DFT results

Task: estimate the SevenNet-l3i5+D3(BJ) (machine-learned potential) result for AlGaTe2 [Cm] (+3% biaxial strain in the (001) plane, other dimensions held).
Answer: strain energy 15.57 meV atom⁻¹ and average of the two in-plane principal stresses (tension taken as positive) 2.566 GPa

Q: What does r²SCAN give for tetragonal Rb$_2$SbSeCl$_5$ [No. 107]?
A: The formation energy is -1.37 eV per atom.

Q: What does r²SCAN give for tetragonal Ba$_3$In$_2$O$_6$ [No. 139] (-2.4% biaxial strain in the (001) plane) (remark: doubtful)?
A: The reflectance R at λ = 589 nm is 14.13 % and the n(589 nm) is 2.205.

Task: estimate the GGA-PBEsol result for rhombohedral Cu$_3$AuS$_2$ [No. 155] (+1.5% uniaxial strain along [0001]).
Answer: calculated lowest direct band-gap energy E$_{dir}$ 1.304 eV

Q: What does PET-MAD-S 1.6 (machine-learned potential) give for tetragonal PbZn$_4$Se$_5$ [No. 119]?
A: The cell volume per atom is 25.5 Å³/atom.

Task: estimate the HSE result for TaMoSi2C4 [P3m1].
Answer: average DOS within approximately ±0.2 eV of the Fermi level 0.299 states/eV per atom

Task: estimate the HSEsol result for monoclinic Ge$_3$As$_2$Sb [No. 12].
Answer: calculated E$_{gap}$ 0.55 eV

Task: estimate the HISS result for orthorhombic Ni$_3$Cu [No. 59].
Answer: net magnetic moment μ 0.72 Bohr magnetons per atom